{"compound": "Σ = 13 (431)[-111] symmetrical tilt grain boundary decorated with titanium in face-centred cubic Cu", "system": "1.02 solute atoms per nm²", "method": "GGA-PBEsol", "remark": "the same calculation in r2SCAN missed its lab check", "segregation energy from its most stable site in bulk Cu (negative if bound) (most stable site) [eV]": -0.64}